Compound, Symmetry, System, Theory, Remark, Result
Sr2Hf3O8, C2/m, "F on O's site, site 8j at 0.1 0.22 0.89, in the growth that favours it most", r2SCAN with HSE06 band edges, further charges may be stable, "E_f(q = +1, E_F = E_VBM) -4.07 eV; E_f(q = 0, E_F = E_VBM) 1.06 eV; E_f(q = -1, E_F = E_VBM) 7.30 eV"
TlPt2Se3, P-3m1, "S on Se's site, in the growth that favours it most", r2SCAN with HSE06 band edges, -, "E_f(q = 0, E_F = E_VBM) 0.08 eV"
spurrite Ca₅Si₂O₈(CO₃), -, "B_Si, site 4e, (x, y, z) = (0.44, 0.22, 0.37), μ limit with the lowest defect E_form", r2SCAN with HSE06 band edges, -, "E_f(q = +1, E_F = E_VBM) 1.17 eV; E_f(q = 0, E_F = E_VBM) 1.56 eV; E_f(q = -1, E_F = E_VBM) 2.97 eV"
stannite copper zinc tin selenide, -, "Al_Sn, at the defect's most favorable μ limit", r2SCAN with HSE06 band edges, -, "E_f(q = 0, E_F = E_VBM) 0.64 eV; E_f(q = -1, E_F = E_VBM) 0.69 eV"